DFT results

r2SCAN on HSE06 geometries predicts that the B-Fe pair (BGa–FeGa) in GaN (charge 0, spin 5/2, about C1 symmetry, nucleus: Fe with 4 N at 1.95 to 2.02 Å, part of the defect and with the most spin) (remark: transition-metal guests' couplings missed their lab check; the orbital term is left out, and may be large) has an isotropic hyperfine constant a of iron-57 of -10.7 MHz and an axial component T of the ⁵⁷Fe hyperfine tensor (A∥ = a_iso + 2T) of -0.17 MHz. r2SCAN on HSE06 geometries predicts that the Fe-Ge pair (FeGa–GeGa) in monoclinic Ga₂O₃ (charge +1, spin 5/2, on the Ga site with 4 O at a mean 1.84 Å and the Ga site with 6 O at a mean 2.00 Å, about C1 symmetry, nucleus: Fe with 6 O at 1.93 to 2.22 Å, part of the defect and with the most spin) (remark: transition-metal guests' couplings missed their lab check; the orbital term is left out, and may be large) has an isotropic hyperfine constant a of iron-57 of -16.4 MHz and an axial component T of the ⁵⁷Fe hyperfine tensor (A∥ = a_iso + 2T) of 0.14 MHz.